GaN(101̄0) with one NH₂ on each surface Ga atom and one H on each surface N atom by r²SCAN ΔSCF on r²SCAN+rVV10 geometries (remark: its lab check passed, but had no case like this; its calibration, in a metal, may not carry over) -> Ga 2p3/2 core-electron binding energy (CEBE) in the slab interior at ~6 Å depth, referred to vacuum and anchored to one measured line 1121.02 eV
β-Ga₂O₃ (010) surface without adsorbates, surface Ga atom (bonded to 3 O, and to Cl of the adsorbate; 0.1 Å below the adsorbate-free surface's top heavy atom; one of 2 alike) beside the adsorbed product of the step MoO2Cl2 → MoO2Cl* + Cl*, surface coverage 0.73 nm⁻² by PBEsol ΔSCF on r²SCAN+rVV10 geometries (remark: its lab check passed, but had no case like this; the surface is metastable, as it has a lower form; its calibration, in a metal, may not carry over; the product may have lower forms) -> gallium 2p3/2 ionisation energy referred to the adsorbate-free surface's vacuum level after calibration against a single measured line 1123.54 eV
gaseous tris(tert-butyl)gallium (Ga(tBu)3), Ga atom (bonded to 3 C), isolated-molecule calculation by r²SCAN ΔSCF on r²SCAN+rVV10 geometries (remark: its lab check passed, but lacked some of these elements; its calibration, in a metal, may not carry over) -> Ga 2p3/2 CEBE (vs. vacuum, calibrated to one measured line) 1122.48 eV
pristine surface of amorphous InGaZnO₄, surface Ga atom (bonded to 3 O, and to F of the adsorbate; 1.1 Å below the adsorbate-free surface's top heavy atom) beside intact adsorbed MoF6, surface coverage 0.86 nm⁻² by PBEsol ΔSCF on r²SCAN+rVV10 geometries (remark: its lab check passed, but had no case like this; one small patch, and a learned potential made the glass; partly dissociated, with a bond stretched by over 18%; its calibration, in a metal, may not carry over; a bond of the surface opens) -> gallium 2p3/2 ionisation energy referred to the adsorbate-free surface's vacuum level after calibration against a single measured line 1123.76 eV
α-cristobalite SiO2(101) with 4.9 single silanols per nm², Ga atom (in C2H6Ga; bonded to 2 C, and to 2 O of the surface) of the adsorbed product of the step O-H* + GaMe3 → O-GaMe2* + CH4, coverage 0.61 per nm² by r²SCAN ΔSCF on r²SCAN+rVV10 geometries (remark: its lab check passed, but had no case like this; its calibration, in a metal, may not carry over; the product may have lower forms) -> gallium 2p3/2 ionisation energy referred to the adsorbate-free surface's vacuum level after calibration against a single measured line 1122.96 eV
Mo(110), with half a layer of O in threefold hollows (2×1), Ga atom (in C2H6Ga; bonded to 2 C, and to 2 O of the surface) of reacted GaMe3 (split into C2H6Ga (on O) and CH3 (on Mo)), coverage 0.89 per nm² by RPBE ΔSCF on r²SCAN+rVV10 geometries (remark: its lab check passed, but had no case like this; its calibration, in a metal, may not carry over; other products may be lower) -> Ga 2p3/2 core-level binding energy relative to E_F (calibrated against one experimental peak) 1117.37 eV
bare GaAs (110) substrate, surface Ga atom (bonded to 3 As, and to C of the adsorbate; 0.1 Å below the adsorbate-free surface's top heavy atom) beside reacted ZnEt2 (split into C2H5Zn (on As) and C2H5 (on Ga)), surface coverage 0.74 nm⁻² by HSE06 ΔSCF on r²SCAN+rVV10 geometries (remark: its lab check passed, but had no case like this; its calibration, in a metal, may not carry over; other products may be lower) -> gallium 2p3/2 ionisation energy referred to the adsorbate-free surface's vacuum level after calibration against a single measured line 1121.47 eV
bare TiN (100) substrate, Ga atom (bonded to 3 C, and to N of the surface) of intact adsorbed GaMe3, surface coverage 0.86 nm⁻² by RPBE ΔSCF on r²SCAN+rVV10 geometries (remark: its lab check passed, but had no case like this; its calibration, in a metal, may not carry over; the hole is probably overscreened in this small cell) -> Ga 2p3/2 core-level binding energy relative to E_F (calibrated against one experimental peak) 1117.32 eV
hydroxylated α-Al2O3(0001), with 15.3 bridging OH per nm², Ga atom (bonded to 3 C, and to O of the surface) of intact adsorbed GaMe3, coverage 0.73 per nm² by HSE06 ΔSCF on r²SCAN+rVV10 geometries (remark: its lab check passed, but had no case like this; its calibration, in a metal, may not carry over) -> gallium 2p3/2 ionisation energy referred to the adsorbate-free surface's vacuum level after calibration against a single measured line 1120.93 eV
Si(100)(2×1) with 0.5 ML OH and 0.5 ML H paired on each dimer, with OH confined to one side of the row, Ga atom (bonded to 3 C, and to O of the surface) of intact adsorbed GaMe3, surface coverage 0.85 nm⁻² by PBEsol ΔSCF on r²SCAN+rVV10 geometries (remark: its lab check passed, but had no case like this; its calibration, in a metal, may not carry over) -> gallium 2p3/2 ionisation energy referred to the adsorbate-free surface's vacuum level after calibration against a single measured line 1120.75 eV
AlN(0001), with NH2 on three in four of the top Al atoms and NH3 on the rest, Ga atom (bonded to 3 C, and to N of the surface) of intact adsorbed GaMe3, coverage 1.00 per nm² by HSE06 ΔSCF on r²SCAN+rVV10 geometries (remark: its lab check passed, but had no case like this; the slab has an unscreened polarization field; the slab's own field lowers the top's lines by roughly 0.55 eV against the substrate's; its calibration, in a metal, may not carry over) -> gallium 2p3/2 ionisation energy referred to the adsorbate-free surface's vacuum level after calibration against a single measured line 1120.44 eV
bare, unpassivated (001) surface of the C54 polymorph of TiSi₂, Ga atom (in C2H6Ga; bonded to 2 C, and to 2 Si and 2 Ti of the surface) of reacted GaMe3 (split into C2H6Ga (on Si and Ti) and CH3 (on Si and Ti)), surface coverage 0.64 nm⁻² by r²SCAN ΔSCF on r²SCAN+rVV10 geometries (remark: its lab check passed, but had no case like this; the thin slab distorts; the surface is metastable, as it has a lower form; its calibration, in a metal, may not carry over; other products may be lower) -> Ga 2p3/2 core-level binding energy relative to E_F (calibrated against one experimental peak) 1116.70 eV
bare InP (110) substrate, Ga atom (in C2H6Ga; bonded to 2 C, and to P of the surface) of reacted GaMe3 (split into C2H6Ga (on P) and CH3 (on In)), surface coverage 0.68 nm⁻² by HSE06 ΔSCF on r²SCAN+rVV10 geometries (remark: its lab check passed, but had no case like this; its calibration, in a metal, may not carry over; other products may be lower) -> gallium 2p3/2 ionisation energy referred to the adsorbate-free surface's vacuum level after calibration against a single measured line 1122.44 eV
Ru(0001)-p(2×2)-O (θ = 1/4, hcp sites), Ga atom (bonded to 3 C, and to O of the surface) of intact adsorbed GaMe3, surface coverage 0.99 nm⁻² by RPBE ΔSCF on r²SCAN+rVV10 geometries (remark: its lab check passed, but had no case like this; its calibration, in a metal, may not carry over; at best metastable, as a reacted form is lower) -> Ga 2p3/2 core-level binding energy relative to E_F (calibrated against one experimental peak) 1115.93 eV
bare Rh(111), Ga atom (in C2H5Ga; bonded to C, and to 3 Rh of the surface) of reacted GaEt3 (split into C2H5Ga (on Rh) and 2 × C2H5 (on Rh)), coverage 1.01 per nm² by RPBE ΔSCF on r²SCAN+rVV10 geometries (remark: its lab check passed, but had no case like this; its calibration, in a metal, may not carry over; other products may be lower) -> Ga 2p3/2 core-level binding energy relative to E_F (calibrated against one experimental peak) 1116.09 eV
NiSi(010) (clean surface, Pnma indexing, b = shortest axis), Ga atom (bonded to 3 C, and to 2 Ni of the surface) of intact adsorbed GaMe3, surface coverage 0.89 nm⁻² by PBEsol ΔSCF on r²SCAN+rVV10 geometries (remark: its lab check passed, but had no case like this; the thin slab distorts; the surface is metastable, as it has a lower form; its calibration, in a metal, may not carry over; at best metastable, as a reacted form is lower) -> Ga 2p3/2 core-level binding energy relative to E_F (calibrated against one experimental peak) 1116.13 eV